r²SCAN+rVV10 gives tricarbonyl(1,3-cyclohexadiene)ruthenium adsorbed on amorphous Si2N2O with 1.7 NH2, 3.4 OH and 3.4 NH per nm² (coverage 0.85 per nm², intact) (remark: one small patch, and a learned potential made the glass; the surface is metastable, as it has a lower form) a closest-contact distance between adsorbate Ru and surface H atoms not bonded to each other of 2.96 Å and a largest change in d(Ru–C) from the free to the adsorbed molecule of 0.012 Å. r²SCAN+rVV10 gives RuO4 at the CH3-terminated Si(111) surface, one CH3 per topmost Si (coverage 0.87 per nm², intact) (remark: the gap nearly closes, so it's sensitive to the cell and method; at best metastable, as a reacted form is lower in r2SCAN+rVV10) a closest-contact distance between adsorbate Ru and surface H atoms not bonded to each other of 3.29 Å and a largest change in d(Ru–O) from the free to the adsorbed molecule of 0.019 Å. r²SCAN+rVV10 predicts that RuCp2 adsorbed on amorphous SiO2 with 4.1 OH per nm² (coverage 0.69 per nm², intact) (remark: one small patch, and a learned potential made the glass; the surface is metastable, as it has a lower form) has a closest-contact distance between adsorbate Ru and surface H atoms not bonded to each other of 2.58 Å and a largest change in d(Ru–C) from the free to the adsorbed molecule of 0.018 Å. r²SCAN+rVV10 predicts that Ru(EtCp)2 adsorbed on β-Si3N4(0001) with 6.0 OH and 6.0 NH per nm² (coverage 0.67 per nm², intact) (remark: the surface is metastable, as it has a lower form) has a closest-contact distance between adsorbate Ru and surface H atoms not bonded to each other of 2.56 Å and a largest change in d(Ru–C) from the free to the adsorbed molecule of 0.019 Å.